First-principles data

chalcopyrite CuInTe₂ (110) covered by cubic TiN (100), lattice match 3; r2SCAN+rVV10 with HSE06 band edges (remark: this method failed a lab check: a barrier's change between two metals on one substrate); electron injection barrier 0.664 eV; hole injection barrier 0.167 eV
P63/mmc Ti3SiC2(10-12) on F-43m ErNiSb(110); r2SCAN+rVV10 with HSE06 band edges (remark: this method failed a lab check: a barrier's change between two metals on one substrate; 4f levels left out); electron injection barrier 0.211 eV; hole injection barrier 0.187 eV
monoclinic SrBi₂O₄ (100) covered by tetragonal MoSi₂ (101); r2SCAN+rVV10 with HSE06 band edges (remark: this method failed a lab check: a barrier's change between two metals on one substrate); electron injection barrier 0.953 eV; hole injection barrier 2.58 eV
single-layer SnO/Pt (110) interface; r2SCAN+rVV10 with HSE06 band edges (remark: the sheet didn't stay whole; this method failed a lab check: a barrier's change between two contacts, against spectra); electron injection barrier 2.57 eV; hole injection barrier 1.42 eV
cubic SiGe (110) covered by D03 Fe₃Si (110); r2SCAN+rVV10 with HSE06 band edges (remark: this method failed a lab check: a barrier's change between two metals on one substrate); electron injection barrier 0.493 eV; hole injection barrier 0.515 eV
rhombohedral GaF₃ (10-11) covered by hexagonal Ti (0001); r2SCAN+rVV10 with HSE06 band edges (remark: this method failed a lab check: a barrier's change between two metals on one substrate); electron injection barrier 0.202 eV; hole injection barrier 7.56 eV
cubic Rb₂SnCl₆ (111) covered by cubic Ir (111); r2SCAN+rVV10 with HSE06 band edges (remark: this method failed a lab check: a barrier's change between two metals on one substrate); electron injection barrier 0.913 eV; hole injection barrier 2.86 eV
mullite-type Bi₂Al₄O₉ (010) covered by fcc Au (111); r2SCAN+rVV10 with HSE06 band edges (remark: this method failed a lab check: a barrier's change between two metals on one substrate); electron injection barrier 1.64 eV; hole injection barrier 2.22 eV